DFT results

formula; symmetry; method; formation energy [eV per atom]
NiCoScB2; No. 119; r²SCAN; -0.60
Hf3Ga2Sb; Pbcm; r²SCAN; -0.62
Mg6RhGa12; R-3; r²SCAN; -0.12
ThIBr; P21/m; r2SCAN+rVV10; -1.43
SnHfMg2N4; No. 10; r²SCAN; -1.01
Co5Fe11; No. 123; r²SCAN; -0.15
Bi2Sn3Ba2; No. 12; r2SCAN+rVV10; -0.57
MgNi2Fe3SbP6O24; No. 1; r2SCAN+U; -2.16
LuTeCl; No. 59; r2SCAN+rVV10; -1.99
LiC5H3O2N4·2H2O; No. 1; r2SCAN+rVV10; -0.68
UPm2Ca3N6; No. 12; r²SCAN; -1.56
Nb5Zr; No. 65; r²SCAN; 0.05
FeAl6Ge2; P-62m; r²SCAN; -0.02
C14H10F2N2O2; P21/c; r2SCAN+rVV10; -0.27
SnPbLi2Br6; No. 146; r2SCAN+rVV10; -1.23
Zn7Cr; No. 225; r²SCAN; 0.00